Computed values

| Formula | Symmetry | Case | Functional | Remark | Result |
|---|---|---|---|---|---|
| Cr2Al | P-3m1 | spins 120° spiral | GGA-PBEsol | - | computed energy gap 0.00 eV |
| CsGeO6Br | P312 | on the lattice of CsGeO6I | LC-ωPBE | - | computed energy gap 8.50 eV |
| quaternary Heusler MnFeCoGa | - | +1.5% biaxial strain in the (001) plane, other dimensions held | GGA-PBEsol | - | DOS near EF (about ±0.2 eV) 1.045 states/eV per atom; average electron speed at the Fermi level 0.997 10⁵ m/s; spin polarization near the Fermi level 91.08 %; maximum site-projected spin moment 2.520 Bohr magnetons; E_strain 5.747 meV atom⁻¹; mean in-plane normal stress in the tension-positive convention 6.184 GPa |
| HfSn5N8 | R-3m | - | GGA-PBEsol | - | me* 0.12 mₑ |
| La2Cu2CSi2 | C2/m | - | r²SCAN | - | computed energy gap 0.00 eV |
| KCN | Cc | at 0.5 GPa | HSE | - | computed min. direct gap 6.974 eV |
| Sr3Ga2O6 | R-3c | - | MACE-MPA-0 (machine-learned potential) | - | ΔHf -2.47 eV atom⁻¹ |
| cubic double perovskite Ba2FeMoO6 | - | - | WC | doubtful: it includes the strain energy of another functional's geometry | ΔHf -2.39 eV atom⁻¹ |
| MgAl2PbO6 | R3 | - | r²SCAN | - | bulk modulus K 187 GPa |
| Co4Al3Si | P4/mmm | at 10 GPa | PET-OMat-S (machine-learned potential) | - | mean atomic volume 10.8 Å³ per atom |
| K2SnAs2 | Ibam | +1.6% uniaxial strain along [010] | GGA-PBEsol | - | computed energy gap 0.85 eV |
| V2Ni | I4/mmm | - | r²SCAN | - | mean atomic volume 12.4 Å³ per atom |